[DFT (PBEsol)] Co4GeSi3 in R3: average volume per atom = 11.0 A^3/atom
[DFT (PBE)] Zn₅MgO₆ in P-3m1, -3% [11-20] uniaxial strain: mean strain normal to the load axis = 0.981 %
[DFT (r2SCAN)] lithium manganese oxide in Imma: magnetic moment = 1.00 μ_B/atom
[DFT (PBE)] KBBF (KBe2BO3F2) in R32, -1.5% biaxial strain in the (0001) plane (remark: without LO-TO splitting): highest-frequency Γ mode without LO–TO splitting = 1311 cm^-1